DFT results

[r2SCAN] monoclinic TaMgLaCaO6 (P2_1), (010) surface plane: surface energy γ = 1.45 J/m²
[r2SCAN] SiP4O12 (Pbcn), (001) surface: surface energy γ = 0.54 J/m²
[r2SCAN+U] CrAlMgO4 spinel (Imma), (110) surface plane (remark: may be polar): surface energy γ = 2.02 J/m²
[r2SCAN] orthorhombic PrGeSi (Imma), (112) surface plane: surface energy γ = 0.70 J/m²